Computed values

Crystal; System; Theory; Force pulling the MoBr back (at 172.03 fs) [eV/Å]; Force pulling the MoBr back (at 232.03 fs) [eV/Å]; Force pulling the MoBr back (at 316.03 fs) [eV/Å]
Br-modified Mo(110) (1.2 Br nm⁻² added to the bare surface); recoil ejection of MoBr from the surface, kick along the outward normal to the group MoBr as a whole with ligands that it shared with its neighbours, which has 10 Mo-Mo and 2 Br-Mo bonds to the surface and whose Mo lies 2.09 Å below the highest atom, 0.84 nm² cell at 0 K, one trajectory after a recoil of 9.467 eV; r2SCAN molecular dynamics; 1.50; 0.77; 0.26